* the aqueous conversion of [Cu(C6H5N3)2(H2O)4]²⁺ (octahedral, doublet, ligand bound by 2 ring N, protonated at ring N ×2) to [Cu(C6H5N3)2(H2O)3]²⁺ (square pyramidal, doublet, ligand bound by 2 ring N, protonated at ring N ×2), balanced by liquid water; ligand, in any protonation state: benzotriazole: r²SCAN-D4/SMD//B3LYP-D4 with no outer waters (remark: not checked against measurements) standard ΔG at 25 °C 1.5 kJ/mol
* the aqueous conversion of [Ca(C4H5O6)(H2O)7]⁺ (square antiprismatic, singlet, ligand bound by 1 carboxyl O, protonated at alcohol O ×2 and carboxyl O) to [Ca(C4H5O6)(H2O)4]⁺ (capped trigonal prismatic, singlet, ligand bound by 1 alcohol OH and 2 carboxyl O, protonated at alcohol O, carboxyl O and coordinated alcohol O), balanced by liquid water; ligand, in any protonation state: L-tartrate: PBE0-D3(BJ)/SMD//B3LYP-D4 with no outer waters (remark: not checked against measurements) standard ΔG at 25 °C -15.6 kJ/mol
* the aqueous conversion of [In(C3H7NO2)(OH)(H2O)4]²⁺ (octahedral, singlet, ligand bound by 1 carboxyl O, protonated at amine N) to [In(C3H6NO2)(H2O)4]²⁺ (octahedral, singlet, ligand bound by 1 amine N and 1 carboxyl O), balanced by liquid water; ligand, in any protonation state: L-alaninate: r²SCAN-D4/SMD//B3LYP-D4 with no outer waters (remark: not checked against measurements) standard ΔG at 25 °C 4.3 kJ/mol
* the aqueous conversion of [VO(C3H3O4)(C3H4O4)(OH)]⁺ (distorted octahedral, singlet, ligand bound by 4 carboxyl O, protonated at carboxyl O ×3) to [VO(C3H3O4)(C3H4O4)(OH)(H2O)2]⁺ (octahedral, singlet, ligand bound by 2 carboxyl O, protonated at carboxyl O ×3), balanced by liquid water; ligand, in any protonation state: malonate: r²SCAN-D4/SMD//B3LYP-D4 with no outer waters (remark: not checked against measurements) standard ΔG at 25 °C 7.5 kJ/mol
* aqueous conversion of [TiO(C2H4O2)2(H2O)3]²⁺ (distorted octahedral, singlet, ligand bound by 2 carboxyl O, protonated at carboxyl O ×2) to [Ti(C2H3O2)(C2H4O2)(OH)(H2O)3]²⁺ (pentagonal bipyramidal, singlet, ligand bound by 3 carboxyl O, protonated at carboxyl O), balanced by liquid water; ligand, in any protonation state: acetate: r²SCAN-D4/SMD//B3LYP-D4 with no outer waters (remark: not checked against measurements) standard ΔG at 25 °C -5.8 kJ/mol
* the aqueous conversion of [La(C3H3O4)(H2O)8]²⁺ (tricapped trigonal prismatic, singlet, ligand bound by 1 carboxyl O, protonated at carboxyl O) to [La(C3H3O4)(H2O)7]²⁺ (capped square antiprismatic, singlet, ligand bound by 2 carboxyl O, protonated at carboxyl O), balanced by liquid water; ligand, in any protonation state: malonate: ωB97M-V/SMD//B3LYP-D4 with no outer waters (remark: not checked against measurements) standard ΔG at 25 °C -8.7 kJ/mol
* the aqueous conversion of [Ca(C2HO4)(H2O)6]⁺ (dodecahedral, singlet, ligand bound by 2 carboxyl O, protonated at carboxyl O) to [Ca(C2HO4)(H2O)5]⁺ (pentagonal bipyramidal, singlet, ligand bound by 2 carboxyl O, protonated at carboxyl O), balanced by liquid water; ligand, in any protonation state: oxalate: LC-ωPBE-D3(BJ)/SMD//B3LYP-D4 with no outer waters (remark: not checked against measurements) standard ΔG at 25 °C -5.8 kJ/mol
* aqueous conversion of [Ba(C2H7O7P2)(H2O)6]⁺ (dodecahedral, singlet, ligand bound by 2 phosphoryl O, protonated at alcohol O and phosphoryl O ×3) to [Ba(C2H7O7P2)(H2O)6]⁺ (square antiprismatic, singlet, ligand bound by 2 phosphoryl O, protonated at alcohol O and phosphoryl O ×3), ligand, in any protonation state: 1-hydroxyethane-1,1-diphosphonate: ωB97M-V/SMD//B3LYP-D4 with 12 explicit outer waters and a learned potential's vibrations (remark: not checked against measurements; unsure by about 10 kJ/mol) standard ΔG at 25 °C 23.0 kJ/mol